{"formula": "amorphous TiO2-HfO2 (molar ratio 63:37)", "xc": "r2SCAN+rVV10", "remark": "a learned potential made the glass", "mean Born effective charge (BEC) on hafnium atoms [e]": 5.34, "mean Born effective charge (BEC) on oxygen atoms [e]": -2.59, "mean Born effective charge (BEC) on titanium atoms [e]": 5.04}
{"formula": "amorphous Nb2O5–TiO2–HfO2–ZrO2 (42.9 mol% Nb2O5, 27.1 mol% TiO2, 18.6 mol% HfO2, 11.4 mol% ZrO2)", "xc": "r2SCAN+rVV10", "remark": "a learned potential made the glass", "mean Born effective charge (BEC) on hafnium atoms [e]": 5.65, "mean Born effective charge (BEC) on niobium atoms [e]": 6.18, "mean Born effective charge (BEC) on oxygen atoms [e]": -2.54, "mean Born effective charge (BEC) on titanium atoms [e]": 4.96, "mean Born effective charge (BEC) on zirconium atoms [e]": 5.57}
{"formula": "amorphous As26Se41S33", "xc": "r2SCAN+rVV10", "remark": "a learned potential made the glass", "mean Born effective charge (BEC) on arsenic atoms [e]": 1.82, "mean Born effective charge (BEC) on sulfur atoms [e]": -0.88, "mean Born effective charge (BEC) on selenium atoms [e]": -0.44}
{"formula": "amorphous Bi2O3–Al2O3–SiO2 (62.7 mol% Bi2O3, 19.1 mol% Al2O3, 18.2 mol% SiO2)", "xc": "r2SCAN+rVV10", "remark": "a learned potential made the glass", "mean Born effective charge (BEC) on aluminum atoms [e]": 2.90, "mean Born effective charge (BEC) on bismuth atoms [e]": 3.89, "mean Born effective charge (BEC) on oxygen atoms [e]": -2.35, "mean Born effective charge (BEC) on silicon atoms [e]": 3.42}
{"formula": "amorphous Si0.56Zr0.24Al0.2O1.63N0.18", "xc": "r2SCAN+rVV10", "remark": "a learned potential made the glass", "mean Born effective charge (BEC) on aluminum atoms [e]": 2.84, "mean Born effective charge (BEC) on nitrogen atoms [e]": -2.22, "mean Born effective charge (BEC) on oxygen atoms [e]": -1.92, "mean Born effective charge (BEC) on silicon atoms [e]": 3.34, "mean Born effective charge (BEC) on zirconium atoms [e]": 4.48}
{"formula": "amorphous Si66B19Ge15 oxide", "xc": "r2SCAN+rVV10", "remark": "a learned potential made the glass; the cells have voids", "mean Born effective charge (BEC) on boron atoms [e]": 2.11, "mean Born effective charge (BEC) on germanium atoms [e]": 3.19, "mean Born effective charge (BEC) on oxygen atoms [e]": -1.59, "mean Born effective charge (BEC) on silicon atoms [e]": 3.24}
{"formula": "amorphous Ta2O5–Al2O3–ZrO2 (63.6 mol% Ta2O5, 23.4 mol% Al2O3, 13.1 mol% ZrO2)", "xc": "r2SCAN+rVV10", "remark": "a learned potential made the glass", "mean Born effective charge (BEC) on aluminum atoms [e]": 3.26, "mean Born effective charge (BEC) on oxygen atoms [e]": -2.31, "mean Born effective charge (BEC) on tantalum atoms [e]": 5.79, "mean Born effective charge (BEC) on zirconium atoms [e]": 5.38}
{"formula": "amorphous H6N32Si62 (ρ = 2.383 g/cm³)", "xc": "r2SCAN+rVV10", "remark": "a learned potential made the glass", "mean Born effective charge (BEC) on hydrogen atoms [e]": -0.71, "mean Born effective charge (BEC) on nitrogen atoms [e]": -3.05, "mean Born effective charge (BEC) on silicon atoms [e]": 1.66}